We ran GGA-PBE on a (010) slab of M-type LuTaO4 (10.9 Å film) and found that its electron affinity χ is 3.54 eV.
When the (001) surface of monoclinic HfO2 (space group P21/c) (10.5 Å film) is calculated with SCAN (remark: doubtful: the cells may differ in a second way, such as a distortion that only some of them made, so their differences needn't come from the stated change), the electron affinity χ is 2.93 eV. Experiment gives HfO2 (phase not stated) an electron affinity of 2.7 eV.
When a (0001) slab of beta-Ge3N4 (4.7 Å film) is calculated with HSE06@PBE, the electron affinity χ is 5.59 eV.
We ran r2SCAN+rVV10 on a two-dimensional (2D) nanosheet of ordered W0.25Mo0.75S2 (space group #8) (1 layer) and found that its electron affinity χ is 4.29 eV.
We ran HSE on a (11-20) slab of CuPt-ordered InP0.5As0.5 (10.6 Å film) and found that its electron affinity χ is 3.86 eV.
We ran r2SCAN+rVV10 on a sheet of WSeTe (space group P63mc) (3 layers) (remark: doubtful) and found that its electron affinity χ is 3.38 eV.
When a (110) slab of chalcopyrite CuInSe2 (4.2 Å film) is calculated with GGA-PBE, the electron affinity χ is 4.06 eV. In experiments on CuInSe2 (I-42d), the electron affinity is 4.58 eV.
When a (11-20) slab of Ga2AlAs2Sb (space group #156) (6.2 Å film) is calculated with HSE, the electron affinity χ is 4.62 eV.
When a (11-20) slab of Cd3S2Se (space group #164) (7.7 Å film) is calculated with GGA-PBEsol, the electron affinity χ is 4.95 eV.
We ran GGA-PBE on a (11-20) slab of In2AlPAs2 (space group #156) (6.3 Å film) and found that its electron affinity χ is 4.61 eV.
We ran GGA-PBE on Ga substituting for Cr in a sheet of GeCrTe3 (1 in 6) and found that its electron affinity χ is 4.69 eV.
When a film with its surfaces parallel to the (110) planes of BeSnP2 (about 10 Å thick (on the ordered crystal's own axes), with As for the outermost P) is calculated with GGA-PBEsol, the electron affinity χ is 4.69 eV.
When a (010) slab of Na3Ag2Cl5 (space group #71) (8.3 Å film) is calculated with PBE0+D3(BJ), the electron affinity χ is 2.05 eV.
When a film with its surfaces parallel to the (110) planes of CdTe (about 14 Å thick) is calculated with RPBE, the electron affinity χ is 3.75 eV.
When the Se_{Te}^0 defect (site 2 of 8) in a sheet of Bi5SbSeTe8 (30-atom cell) is calculated with r2SCAN+D4 (remark: doubtful: the reference from which the result counts may be unsound), the electron affinity χ is 4.54 eV.
When a sheet of InGaS2 (space group P63mc) (1 layer) is calculated with HSE06@PBE (remark: doubtful), the electron affinity χ is 4.23 eV.